Calculated properties

DFT-PBEsol gives the (100) surface of La3AuAg3 [Imm2] (9.3 Å film) a theoretical E<sub>g</sub> of 0.00 eV.
HSE12s gives K<sub>2</sub>MgH<sub>4</sub> (001) [I4/mmm, tetragonal] (13.4 Å slab) a theoretical E<sub>g</sub> of 3.55 eV.
hybrid DFT (HSE06) predicts that Mg8Bi [I4/mmm] has a theoretical E<sub>g</sub> of 0.00 eV.
hybrid DFT (HSE06) gives Sr<sub>2</sub>Bi<sub>3</sub> (001) [Pnna, orthorhombic] (9.9 Å slab) a theoretical E<sub>g</sub> of 0.00 eV.
HSE03 gives BaCaSn [Pnma, orthorhombic] a theoretical E<sub>g</sub> of 0.51 eV.
r2SCAN+rVV10 predicts that K<sub>2</sub>NiCl<sub>4</sub> [I4/mmm, tetragonal] has a theoretical E<sub>g</sub> of 1.03 eV.
hybrid DFT (HSE06) predicts that a (10-10) surface slab of TaPd<sub>3</sub> (approximately 14 Å in thickness, {10-10}-oriented in the parent hexagonal frame, platinum in place of the outermost palladium) has a theoretical E<sub>g</sub> of 0.00 eV.
hybrid DFT (HSE06) predicts that a (001) surface slab of BaY<sub>3</sub>Ru (ca. 13 Å thick, in the ordered crystal's own setting) has a theoretical E<sub>g</sub> of 0.00 eV.
DFT (r2SCAN) predicts that CaBiO<sub>3</sub> (010) [P2<sub>1</sub>/c, monoclinic] (9.0 Å slab) has a theoretical E<sub>g</sub> of 1.18 eV.
LDA (VWN) gives a (001) film of Ta2Pt4Ni3 (about 8 Å thick (on the ordered crystal's own axes), with Pd for the outermost Ni) a theoretical E<sub>g</sub> of 0.00 eV.
HISS predicts that the (100) surface of Ba2HfSe4 [I4/mmm] (12.8 Å film) has a theoretical E<sub>g</sub> of 1.69 eV.
HISS predicts that Ba<sub>2</sub>RhNi<sub>2</sub> (10-10) [R-3m, rhombohedral] (3.7 Å slab) has a theoretical E<sub>g</sub> of 0.00 eV.
hybrid DFT (HSE06) predicts that Sr<sub>2</sub>Sc<sub>2</sub>Bi<sub>2</sub>S (100) [I4/mmm, tetragonal] (9.7 Å slab) has a theoretical E<sub>g</sub> of 0.00 eV.
hybrid DFT (HSE06) predicts that Sc<sub>2</sub>Ni<sub>2</sub>Si [Immm, orthorhombic] has a theoretical E<sub>g</sub> of 0.00 eV.
hybrid DFT (HSE06) gives SrCaPdNiAs<sub>4</sub> [P1, triclinic] a theoretical E<sub>g</sub> of 0.00 eV.
SOGGA gives NdCuGa<sub>3</sub> (100) [I4mm, tetragonal] (4.2 Å slab) a theoretical E<sub>g</sub> of 0.00 eV.
DFT (r2SCAN) predicts that SnZr<sub>2</sub>STe<sub>4</sub>Se [Cm, monoclinic] (remark: doubtful: it relaxed to a cell whose proportions differ from the given one's by over 8%) has a theoretical E<sub>g</sub> of 0.00 eV.
In experiments on bulk NbC0.5 (alloy, orthorhombic), the band gap is 0 eV (a metal, no gap). vdW-DF3-opt1 gives beta-Nb<sub>2</sub>C (10-10) [P-31m, trigonal] (20.2 Å slab) a theoretical E<sub>g</sub> of 0.00 eV.
r2SCAN+SOC gives BaCaZn (110) [P4/nmm, tetragonal] (5.4 Å slab) a theoretical E<sub>g</sub> of 0.00 eV.
rVV10 gives TaC [P-62m] a theoretical E<sub>g</sub> of 0.00 eV.
hybrid DFT (HSE06) gives CaMn4Ge6 [I-42m] a theoretical E<sub>g</sub> of 0.00 eV.
hybrid DFT (HSE06) gives the (110) surface of Zr3Ga5 [Cmcm] (11.0 Å film) a theoretical E<sub>g</sub> of 0.00 eV.
HISS gives Gd<sub>3</sub>CuO<sub>6</sub> (110) [P-1, triclinic] (8.8 Å slab) (remark: doubtful: the cells may differ in a second way, such as a distortion that only some of them made, so their differences needn't come from the stated change) a theoretical E<sub>g</sub> of 2.39 eV.
DFT (LDA) predicts that YRh2As2 [P4/nmm] has a theoretical E<sub>g</sub> of 0.00 eV.
DFT-PBEsol gives a (11-20) surface slab of Ba<sub>2</sub>Pt (roughly 9 Å in thickness, outermost Pt sites occupied by Cu) a theoretical E<sub>g</sub> of 0.00 eV.
SCAN predicts that antiperovskite Fe<sub>3</sub>PtN has a theoretical E<sub>g</sub> of 0.00 eV.
DFT (r2SCAN) gives Y4Ag2InGa [R-3m] a theoretical E<sub>g</sub> of 0.00 eV.
r2SCAN+D3(BJ)-ATM predicts that CaPdSeO<sub>6</sub> [P312, trigonal] has a theoretical E<sub>g</sub> of 2.15 eV.
mBEEF predicts that V<sub>2</sub>Sn (100) [I4/mmm, tetragonal] (6.5 Å slab) has a theoretical E<sub>g</sub> of 0.00 eV.
DFT-PBEsol predicts that Ru<sub>4</sub>NiAl<sub>4</sub>Ge [Cm, monoclinic] has a theoretical E<sub>g</sub> of 0.00 eV.
HSEsol predicts that the (100) surface of Ba4LaO5 [I4] (8.5 Å film) has a theoretical E<sub>g</sub> of 0.00 eV.
rSCAN gives K<sub>2</sub>Na<sub>2</sub>OBr<sub>2</sub> [I4/mmm, tetragonal] a theoretical E<sub>g</sub> of 1.57 eV.